{"formula": "α-SiO2 (cristobalite) (101) functionalized with 4.9 NH2 groups per nm²", "case": "etch step (*O)3SiF + HF(g) + HF(g) → (*O)2SiF2 + *OH + HF(g) (HF breaking the Si-O back bond, with a second HF as the proton's relay), in-plane cell area of 1.63 nm²", "xc": "HSE06-D3(BJ)//r²SCAN+rVV10", "remark": "r2SCAN+rVV10 missed its lab check on barriers; a better way to the gas may need less; the surface is metastable, as it has a lower form", "overall barrier (largest rise from any state to a later one, desorption included) [eV]": 1.57}
{"formula": "Al2O3 (amorphous, F coverage 7.2 nm⁻²)", "case": "etch step *AlF2 + *O + HF(g) + HF(g) → *AlF2-F + *O-H + HF(g) (HF splitting its H-F bond over AlF2 and O, with a second HF as the proton's relay), one Al at the site, starting with bonds of 1.65 and 1.72 Å to F and of 1.79 and 1.82 Å to O, simulation cell of 1.11 nm²", "xc": "HSE06-D3(BJ)//r²SCAN+rVV10", "remark": "not checked against measurements; a better way to the gas may need less; a higher saddle may lie on the way; a lower path may exist; one patch of a glass that a learned potential made; one site of one small amorphous model; the barrier may be largely the molecule's release from another site; the surface is metastable, as it has a lower form", "overall barrier (largest rise from any state to a later one, desorption included) [eV]": 1.42}
{"formula": "Pd(111) with 1.0 Br per nm² on its terrace", "case": "etch step *PdBr + *Br → PdBr2(g) (the Pd is an adatom, and takes Br from the terrace), 1.05 nm² cell", "xc": "RPBE//r²SCAN+rVV10", "remark": "not checked against measurements; a higher saddle may lie on the way; another form of the site takes a further ligand with no barrier; its electronic state is in doubt; the open-shell product is less sure; the saddle may be that of another motion", "overall barrier (largest rise from any state to a later one, desorption included) [eV]": 2.40}
{"formula": "fluorinated m-ZrO2(-111) with 18.0 F/nm²", "case": "ligand transfer F* + TiCl4 → Cl* + TiFCl3, which hands Cl to a top Zr atom (originally bonded to 5 F and 3 O; already with 1 Cl in place of as many F), cell area 1.33 nm²", "xc": "rev-vdW-DF2//r²SCAN+rVV10", "remark": "r2SCAN+rVV10 missed its lab check on barriers; a more strongly bound state lies off this path; the ligand ends on another atom; the saddle may be that of another motion; the starting surface has a lower form; the surface is metastable, as it has a lower form", "overall barrier (largest rise from any state to a later one, desorption included) [eV]": 0.47}
{"formula": "inward hopping of B at the Si termination of PtSi(011)", "case": "axes b < a < c, 1.3 B atoms/nm², from its most stable site up to 2.37 Å deep to that 2.37 to 4.73 Å deep", "xc": "r²SCAN+rVV10 on rescaled rev-vdW-DF2 geometries", "remark": "not checked against measurements; a host atom moved far off its site", "overall barrier (without zero-point energy) [eV]": 1.41}
{"formula": "hydroxylated wz-ZnO(10-10) surface bearing 3.0 terminal and 3.0 bridging OH plus 3.0 H2O per nm²", "case": "reaction O-H* + Ta(NMe2)5 → O-Ta(NMe2)4* + HNMe2 (first ligand exchange), surface supercell of 1.34 nm²", "xc": "HSE06-D3(BJ)//r²SCAN+rVV10", "remark": "r2SCAN+rVV10 missed its lab check on barriers; a barrierless path may exist; the path ends above the lowest product, and the step's own rise may be far lower", "overall barrier (largest rise from any state to a later one, desorption included) [eV]": 0.75}
{"formula": "AlN(10-10) with Al-NH2 and N-H surface groups, one on each top Al and N atom", "case": "reaction N-H* + N-AlCl2* → (N)2AlCl* + HCl (later ligand exchange; following N-H* + AlCl3 → N-AlCl2* + HCl; the grafted Al is bonded to one N and two NH2 of the surface), surface supercell of 0.93 nm²", "xc": "r²SCAN+rVV10", "remark": "this method missed its lab check on barriers; may be largely strain; other bonds change too; the path ends above the lowest product, and the step's own rise may be far lower; the saddle may be that of another motion", "overall barrier (largest rise from any state to a later one, desorption included) [eV]": 3.19}
{"formula": "hydroxylated monoclinic HfO2(-111), with 2.3 terminal OH, 2.3 bridging OH and 2.3 H2O per nm²", "case": "reaction O-H* + Hf(NMe2)4 → O-Hf(NMe2)3* + HNMe2 (first ligand exchange), 1.31 nm² cell", "xc": "RPBE//r²SCAN+rVV10", "remark": "r2SCAN+rVV10 missed its lab check on barriers; a barrierless path may exist; the path ends above the lowest product, and the step's own rise may be far lower", "overall barrier (largest rise from any state to a later one, desorption included) [eV]": 2.58}
{"formula": "beta-Ga2O3(010) bearing 5.8 terminal OH/nm² and 5.8 bridging OH/nm²", "case": "etch step *Ga + *OH + HF(g) + HF(g) → *Ga-F + HF(g) + H2O(g) (HF turning OH into H2O, with a second HF as the proton's relay), in-plane cell area of 1.37 nm²", "xc": "rev-vdW-DF2//r²SCAN+rVV10", "remark": "not checked against measurements; a better way to the gas may need less; a higher saddle may lie on the way; the saddle covers only a later part of the step", "overall barrier (largest rise from any state to a later one, desorption included) [eV]": 1.90}
{"formula": "subsurface C migration toward the (100) surface of Mo", "case": "C coverage 1.3 nm⁻², lowest-energy subsurface site (depth ≤ 2.15 Å) → lowest-energy adsorption site", "xc": "rev-vdW-DF2", "remark": "this method missed its lab check", "overall barrier (without zero-point energy) [eV]": 2.14, "zero-point correction to the barrier [eV]": -0.04, "rate prefactor (300 °C) [s⁻¹]": 1e+13}
{"formula": "sixfold-coordinated site on the α-AlF3 (01-12) surface", "case": "ligand transfer F* + BCl3 → Cl* + BFCl2, which hands Cl to a top Al atom (originally bonded to 6 F), cell area 1.92 nm²", "xc": "r²SCAN+rVV10", "remark": "this method missed its lab check on barriers; a lower path may exist; a more strongly bound state lies off this path", "overall barrier (largest rise from any state to a later one, desorption included) [eV]": 0.83}
{"formula": "inward diffusion of N at the Mo/Si-terminated tetragonal MoSi2(110) surface", "case": "the most weakly bound atom of an adsorbed layer of 9.3 N atoms/nm² (5 per cell), with the others left on the surface, from its most stable site on the surface to that up to 2.15 Å deep", "xc": "r²SCAN+rVV10 on rescaled rev-vdW-DF2 geometries", "remark": "not checked against measurements; the layer reconstructs the surface, and other reconstructions may be lower; metastable, as a structure with another adatom moved lies lower; a whole plane shifted sideways, so it may depend on the slab's size", "overall barrier (without zero-point energy) [eV]": 1.25}
{"formula": "out-diffusion of N toward the ferromagnetic Ni(111) surface", "case": "N coverage 2.1 nm⁻², lowest-energy subsurface site (depth ≤ 2.15 Å) → lowest-energy adsorption site", "xc": "BEEF-vdW on rescaled rev-vdW-DF2 geometries", "remark": "the same calculation in rev-vdW-DF2 missed its lab check", "overall barrier (without zero-point energy) [eV]": 0.46}